crystal	space group	case	theory	remark	result
4H-SiC	-	Be at the Si position, 4H polytype, hexagonal (h) Si site, charge -2, no free-carrier scattering, 1e20 defects/cm³, averaged over directions	PBEsol (partly with r²SCAN force constants) + T-matrix and Boltzmann transport	the same calculation in r2SCAN missed its lab check on dopants that give free carriers; the change in the bonds probably reaches beyond the atoms calculated	lattice thermal conductivity κ_L at 300 K in the mass-only approximation for defect scattering 359 W/mK
α-Ga2O3	-	Hf at the Ga position, charge +1, no free-carrier scattering, 1e20 defects/cm³, averaged over directions	PBEsol (partly with r²SCAN force constants) + T-matrix and Boltzmann transport	the same calculation in r2SCAN missed its lab check on dopants that give free carriers; the defect's scattering is probably a little low	κ_L (300 K, defect IFC perturbation only) 14.5 W/mK
C	Fd-3m, No. 227	F in an interstitial position, charge +1, no free-carrier scattering	PBEsol (partly with r²SCAN force constants) + T-matrix and Boltzmann transport	the same calculation in r2SCAN missed its lab check on dopants that give free carriers; from a small supercell, whose images affect the defect strongly; rough, as an atom is too loosely held to be harmonic	phonon thermal conductivity at 300 K and a defect density of 1 × 10¹⁷ cm⁻³ 2310 W/mK; lattice thermal conductivity κ_L (300 K, 1e18 defects/cm³) 2250 W/mK; lattice thermal conductivity κ_l (300 K, 1e19 defects/cm³) 1840 W/mK; κ_latt(300 K) at a defect concentration of 1×10²⁰ cm⁻³ 930 W/mK; phonon heat conductivity for 1 × 10²¹ defects per cubic centimeter at 300 K 329 W/mK
Ge	-	substitutional Li, charge -1, 2 unpaired electrons, no free-carrier scattering	r²SCAN + T-matrix and Boltzmann transport	this method missed its lab check on dopants that give free carriers; leaves out scattering by the defect's spin or reorientation; rough, as its electronic state depends on the k-points; rough, as an atom is too loosely held to be harmonic	phonon thermal conductivity at 300 K and a defect density of 1 × 10¹⁷ cm⁻³ 60.1 W/mK; lattice thermal conductivity κ_L (300 K, 1e18 defects/cm³) 58.1 W/mK; lattice thermal conductivity κ_l (300 K, 1e19 defects/cm³) 47.0 W/mK; κ_latt(300 K) at a defect concentration of 1×10²⁰ cm⁻³ 23.9 W/mK
InP	-	Si in an interstitial position, charge +2, no free-carrier scattering, 1e20 defects/cm³	HSE06 (partly with r²SCAN force constants) + T-matrix and Boltzmann transport	the same calculation in r2SCAN missed its lab check on dopants that give free carriers; the defect's scattering is probably a little low	k_L (T = 300 K, boundary scattering length 20 nm) 3.43 W/mK; k_L (T = 300 K, boundary scattering length 100 nm) 7.10 W/mK; k_L (T = 300 K, boundary scattering length 1000 nm) 15.4 W/mK
AlAs	-	Si at the Al position, charge +1, no free-carrier scattering, 1e20 defects/cm³	HSE06 (partly with r²SCAN force constants) + T-matrix and Boltzmann transport	the same calculation in r2SCAN missed its lab check on dopants that give free carriers	lattice thermal conductivity κ_L at 300 K in the mass-only approximation for defect scattering 100 W/mK
GaN	-	B at the N position, charge +4, B relaxed off the site, like an interstitial beside a vacancy, no free-carrier scattering, 1e20 defects/cm³, averaged over directions	r²SCAN + T-matrix and Boltzmann transport	this method missed its lab check on dopants that give free carriers; rough, as a distortion around the defect is nearly unstable	lattice thermal conductivity κ_L at 300 K in the mass-only approximation for defect scattering 240 W/mK
zinc-blende AlP	F-43m	Mo on Al's site, charge +1, 2 unpaired electrons, no free-carrier scattering	HSE06 (partly with r²SCAN force constants) + T-matrix and Boltzmann transport	the same calculation in r2SCAN missed its lab check on dopants that give free carriers; the defect's scattering is probably a little low; leaves out scattering by the defect's spin or reorientation	phonon thermal conductivity at 300 K and a defect density of 1 × 10¹⁷ cm⁻³ 105 W/mK; lattice thermal conductivity κ_L (300 K, 1e18 defects/cm³) 102 W/mK; lattice thermal conductivity κ_l (300 K, 1e19 defects/cm³) 86.3 W/mK; κ_latt(300 K) at a defect concentration of 1×10²⁰ cm⁻³ 47.6 W/mK; phonon heat conductivity for 1 × 10²¹ defects per cubic centimeter at 300 K 16.7 W/mK
β-Si3N4	P63/m, No. 176	Ge at the Si position, charge -2, Ge relaxed off the site, like an interstitial beside a vacancy, no free-carrier scattering, 1e20 defects/cm³, averaged over directions	HSE06 (partly with r²SCAN force constants) + T-matrix and Boltzmann transport	the same calculation in r2SCAN missed its lab check on dopants that give free carriers; the defect's scattering is probably a little low; may not be converged in the phonon mesh; this method makes the pure crystal's conductivity far too high	κ_L (300 K, defect IFC perturbation only) 101 W/mK
GaInZnO4	R3m, No. 160	Sc at the Zn position, ordered model, charge +1, no free-carrier scattering, 1e20 defects/cm³, averaged over directions	HSE06 (partly with r²SCAN force constants) + T-matrix and Boltzmann transport	the same calculation in r2SCAN missed its lab check on dopants that give free carriers; the defect's scattering is probably a little low; the real, disordered material conducts heat much less well	κ_L (300 K, defect IFC perturbation only) 24.6 W/mK
GaAs	-	Ru at the Ga position, charge +1, no free-carrier scattering, 1e20 defects/cm³	PBEsol (partly with r²SCAN force constants) + T-matrix and Boltzmann transport	the same calculation in r2SCAN missed its lab check on dopants that give free carriers; the defect's scattering is probably a little low; from a small supercell, whose images affect the defect strongly	κ_L (300 K, defect IFC perturbation only) 29.7 W/mK
GaP	-	Si at the Ga position, charge +1, no free-carrier scattering, 1e20 defects/cm³	PBEsol (partly with r²SCAN force constants) + T-matrix and Boltzmann transport	the same calculation in r2SCAN missed its lab check on dopants that give free carriers; the defect's scattering is probably a little low	κ_L (300 K, defect IFC perturbation only) 82.0 W/mK
BN	F-43m, No. 216	Zn at the B position, charge +1, 2 unpaired electrons, no free-carrier scattering, 1e20 defects/cm³	r²SCAN + T-matrix and Boltzmann transport	this method missed its lab check on dopants that give free carriers; leaves out scattering by the defect's spin or reorientation; rough, as its spin state depends on the k-points; sensitive to a small gap between the defect's levels	lattice thermal conductivity κ_L at 300 K in the mass-only approximation for defect scattering 364 W/mK
α-Al2O3	R-3c	Cl on O's site, charge +1, no free-carrier scattering, 1e20 defects/cm³, averaged over directions	PBEsol (partly with r²SCAN force constants) + T-matrix and Boltzmann transport	the same calculation in r2SCAN missed its lab check on dopants that give free carriers	lattice thermal conductivity κ_L at 300 K in the mass-only approximation for defect scattering 35.0 W/mK
MgO	-	Co at the Mg position, neutral, 3 unpaired electrons	r²SCAN + T-matrix and Boltzmann transport	this method missed its lab check; leaves out scattering by the defect's spin or reorientation	phonon thermal conductivity at 300 K and a defect density of 1 × 10¹⁷ cm⁻³ 53.8 W/mK; lattice thermal conductivity κ_L (300 K, 1e18 defects/cm³) 53.6 W/mK; lattice thermal conductivity κ_l (300 K, 1e19 defects/cm³) 52.4 W/mK; κ_latt(300 K) at a defect concentration of 1×10²⁰ cm⁻³ 45.6 W/mK; phonon heat conductivity for 1 × 10²¹ defects per cubic centimeter at 300 K 28.4 W/mK
Si	-	substitutional Ta, charge -1, 2 unpaired electrons, no free-carrier scattering, 1e20 defects/cm³	r²SCAN + T-matrix and Boltzmann transport	this method missed its lab check on dopants that give free carriers; leaves out scattering by the defect's spin or reorientation	lattice thermal conductivity κ_L at 300 K in the mass-only approximation for defect scattering 61.1 W/mK; κ_L (300 K, defect IFC perturbation only) 94.8 W/mK